Calculated properties

Calculations on Sn₃Mg₆La₂ (#189) with DFT-r2SCAN yield a Vzz(La) of -4.49 ×10²¹ V/m², a La quadrupolar asymmetry parameter ηQ of 0.00, a modulus of the lanthanum nuclear quadrupole coupling e²Qq/h of 22.3 MHz, a highest pure quadrupole resonance frequency of lanthanum of 4.79 MHz, a Vzz(Sn) of 3.39 ×10²¹ V/m² and a Sn quadrupolar asymmetry parameter ηQ of 0.83.
With DFT-r2SCAN, we obtain for alpha-CuAgPO₄ a Vzz(P) of -2.18 ×10²¹ V/m² and a P quadrupolar asymmetry parameter ηQ of 0.89.
With DFT-r2SCAN, we obtain for WCaSr₂N₄ (#31) a Vzz(Sr) of -4.95 ×10²¹ V/m², a Sr quadrupolar asymmetry parameter ηQ of 0.20, a modulus of the strontium nuclear quadrupole coupling e²Qq/h of 36.5 MHz, a highest pure quadrupole resonance frequency of strontium of 6.07 MHz, a Vzz(Ca) of 1.68 ×10²¹ V/m² and a Ca quadrupolar asymmetry parameter ηQ of 0.12.
Calculations on Y5Pd2Sb (I4/mcm) with DFT-r2SCAN yield a Vzz(Pd) of 6.64 ×10²¹ V/m², a Pd quadrupolar asymmetry parameter ηQ of 0.55, a modulus of the palladium nuclear quadrupole coupling e²Qq/h of 106 MHz, a highest pure quadrupole resonance frequency of palladium of 30.2 MHz, a Vzz(Sb) of 2.46 ×10²¹ V/m² and a Sb quadrupolar asymmetry parameter ηQ of 0.00.